First-principles data

Compound & Symmetry & System & Functional & Remark & Result & observed \\
\hline
L10 NiFe & P4/mmm & (110) surface, 8.7 Å film & PBEsol & - & mean nearest-neighbour (NN) spacing 2.438 Å; z_max − z_min of the slab's atomic positions 6.960 Å; shortest nearest-neighbor distance 2.422 Å & - \\
Sn2Ge2SeTe3 & Pm & - & r²SCAN+rVV10 & - & cell length a 4.712 Å; cell length b 4.180 Å; cell length c 11.77 Å & - \\
In3AlGaP5 & Cm & (010) surface, t_film = 6.0 Å & r²SCAN+rVV10 & - & γ_surf 0.97 J m⁻² & - \\
YSc2N3 & I4/mmm & (110) surface, 9.3 Å film & PBE & - & E_vac − E_VBM 3.17 eV & - \\
HfZr2TiO8 & Cmm2 & neutral H interstitial, 24-atom host supercell & PBEsol & doubtful & total spin magnetic moment of the cell 0.999 μ_B; highest spin moment of any atom 0.384 μ_B & - \\
NbWS3Te & P3m1 & neutral Te vacancy, +0.8% biaxial strain in the (0001) plane of the ordered structure, 24-atom supercell & LDA & doubtful & electronic density of states near the Fermi level (within about 0.4 eV) 0.453 states/eV per atom & - \\
WSiC2 & P3m1 & - & PBEsol & - & mean atomic volume 11.5 Å^3/atom & - \\
Ga2Al2SiO8 & C2/m & neutral O vacancy (next to 1 Ga and 2 Si), vs. pure elements, 26 atoms/cell & SevenNet-l3i5 (machine-learned potential) & - & ΔEf 4.97 eV & - \\
α-PbO & P4/nmm & sheet, 3 layers & LDA & - & E_vac − E_VBM 4.51 eV & - \\
Cd3Hg2SeTe4 & I-4m2 & - & PBEsol & - & mean atomic volume 32.6 Å^3/atom & - \\
BN & P-6m2 & sheet, 5L & PBE0@PBE & - & E_vac − E_VBM 6.96 eV & - \\
GeC3 & P-4m2 & - & PBE & doubtful: the cell and its end members may not have kept one structure & alloy formation energy referenced to the Fd-3m phases of carbon and germanium 858.6 meV/atom & - \\
InGaSSe & Cm & - & rev-vdW-DF2 & - & CBM effective mass 0.12 m_e & - \\
Y3TiO6 & R3 & - & optB88-vdW & doubtful: it includes the strain energy of another functional's geometry & formation energy -3.78 eV/atom & - \\
HfZrSe4 & - & neutral Hf-on-Zr antisite in a sheet, 24-atom cell, from the pure elements & PBEsol & - & ΔEf -0.02 eV & - \\
2H-WTe2 & - & sheet, 2L & rVV10 & - & CBM effective mass 0.32 m_e & - \\
moganite (SiO2) & - & (001) surface, t_film = 3.4 Å & SevenNet-0+D3(BJ) (machine-learned potential) & - & γ_surf 0.94 J m⁻² & SiO2 (amorphous): mean surface energy = 0.259 J/m² (296 K, surface enthalpy, dried precipitated silica gel, heat of solution calorimetry) \\
GaAlAsSb & P3m1 & (11-20) surface, t_film = 4.2 Å & HSE06@PBE & - & calculated minimum direct energy gap 2.233 eV & - \\
LaY3Ge2I4 & Pm & - & PET-OMAD-S+D3(BJ) (machine-learned potential) & - & formation energy -1.46 eV/atom & - \\
W2SSe3 & Pmn21 & sheet, 1-layer & r²SCAN+rVV10 & doubtful & electron affinity χ 3.88 eV & - \\
TiNb3Co8 & P-4m2 & - & PBE & - & electronic density of states near the Fermi level (within about 0.4 eV) 1.463 states/eV per atom & - \\
ferroelectric LiNbO3 & R3c & (11-20) surface, t_film = 5.1 Å & PBEsol & - & γ_surf 0.95 J m⁻² & - \\
Sr & Fm-3m & - & PBE & - & electronic density of states near the Fermi level (within about 0.4 eV) 1.278 states/eV per atom & - \\
BaSrAl4Ga4 & C2/m & - & MACE-MPA-0 (machine-learned potential) & - & bulk elastic modulus 51 GPa & - \\